DFT results

[DFT (PBEsol)] AlAs (aluminum arsenide), under biaxial strain of -0.75% in the (110) plane: lowest optical phonon at the zone centre (negative if imaginary) = 357.4 cm⁻¹, mean lattice thermal conductivity at 300 K = 73.28 W/(m K), mean lattice thermal conductivity at 300 K with a single isotope of each element = 73.28 W/(m K); vs measured: unstrained AlAs (zincblende, F-43m): thermal conductivity = 0.91 W/(cm K) (300 K)
[DFT (PBEsol)] Ru2AuGa4 (I4/mmm): lowest optical phonon at the zone centre (negative if imaginary) = 28.24 cm⁻¹
[DFT (PBEsol)] Ba3In2As3P (C2), at 3 GPa: lowest optical phonon at the zone centre (negative if imaginary) = 41.95 cm⁻¹
[r2SCAN+D3(BJ)] monoclinic Bi₂GaO₄F (C2/m): lowest optical phonon at the zone centre (negative if imaginary) = 43.71 cm⁻¹, mean electronic relative permittivity = 5.476, long-wavelength refractive index (mean over directions) = 2.340
[hybrid DFT (HSE06)] monoclinic Zr₂NiGe (P2₁/m): lowest optical phonon at the zone centre (negative if imaginary) = 94.03 cm⁻¹
[MACE-MPA-0 (machine-learned potential)] YScGa2N4 (C2/m): lowest optical phonon at the zone centre (negative if imaginary) = 85.63 cm⁻¹
[DFT (r2SCAN)] tetragonal GaAl₂BN₄ (I4̄2m), under biaxial strain of -2% in the (001) plane: lowest optical phonon at the zone centre (negative if imaginary) = 271.5 cm⁻¹, mean lattice thermal conductivity at 300 K = 94.05 W/(m K), lattice thermal conductivity across the c axis at 300 K = 100.3 W/(m K), lattice thermal conductivity along the c axis at 300 K = 81.58 W/(m K), mean lattice thermal conductivity at 300 K with a single isotope of each element = 99.46 W/(m K)
[PET-MAD-S 1.6 (machine-learned potential)] GaAl2BSb4 (P3m1): lowest optical phonon at the zone centre (negative if imaginary) = 43.27 cm⁻¹
[DFT (PBEsol)] monoclinic AsTe₂ (C2/m): lowest optical phonon at the zone centre (negative if imaginary) = 45.69 cm⁻¹
[DFT (LDA)] tetragonal HfRuIrSi₂ (I4̄m2): lowest optical phonon at the zone centre (negative if imaginary) = 74.55 cm⁻¹
[r2SCAN+D3(BJ)] cubic CTe₂ (carbon ditelluride) (Pa3̄): lowest optical phonon at the zone centre (negative if imaginary) = 17.93 cm⁻¹
[DFT (PBEsol)] orthorhombic KHSe (Ama2): lowest optical phonon at the zone centre (negative if imaginary) = 30.05 cm⁻¹, mean electronic relative permittivity = 2.463, long-wavelength refractive index (mean over directions) = 1.569
[PET-OMat-S (machine-learned potential)] orthorhombic Ta₂SiGe (Cmmm): lowest optical phonon at the zone centre (negative if imaginary) = -92.15 cm⁻¹
[SevenNet-0 (machine-learned potential)] D019 Fe₃Sn, sheared by +5.4% between the [112̄0] and [0001] axes: lowest optical phonon at the zone centre (negative if imaginary) = 69.54 cm⁻¹
[DFT (r2SCAN)] W3Rh5 (Amm2), at 4.5 GPa: lowest optical phonon at the zone centre (negative if imaginary) = 99.28 cm⁻¹
[SevenNet-l3i5 (machine-learned potential)] tetragonal Rh₃Sn (I4/mmm), under biaxial strain of -1% in the (100) plane: lowest optical phonon at the zone centre (negative if imaginary) = 103.0 cm⁻¹
[hybrid DFT (HSE06)] chalcopyrite CuBSe2 (I-42d), -1.5% biaxial strain in the (100) plane: lowest optical phonon at the zone centre (negative if imaginary) = 71.08 cm⁻¹
[DFT (PBEsol)] tetragonal Rb₂Li₂SeTe (P4mm), keeping the K₂Li₂SeTe lattice: lowest optical phonon at the zone centre (negative if imaginary) = 66.42 cm⁻¹
[DFT (r2SCAN)] cubic TaCr₂Mn (F4̄3m), under biaxial strain of +1.2% in the (111) plane: lowest optical phonon at the zone centre (negative if imaginary) = 220.8 cm⁻¹
[hybrid DFT (HSE06)] rhombohedral molybdenum diboride: lowest optical phonon at the zone centre (negative if imaginary) = 199.7 cm⁻¹
[hybrid DFT (HSE06)] trigonal TiTa₂SiC₄ (P3m1): lowest optical phonon at the zone centre (negative if imaginary) = 66.76 cm⁻¹
[PET-OMat-S (machine-learned potential)] NaAlS2 (R3m): lowest optical phonon at the zone centre (negative if imaginary) = 123.9 cm⁻¹
[PET-MAD-S 1.6 (machine-learned potential)] cubic Ca₆ZrSe₈ (Fm3̄m), under biaxial strain of -2.25% in the (001) plane: lowest optical phonon at the zone centre (negative if imaginary) = 57.23 cm⁻¹
[PET-OMAD-S (machine-learned potential)] cubic HfRuAl₂ (F4̄3m): lowest optical phonon at the zone centre (negative if imaginary) = 133.9 cm⁻¹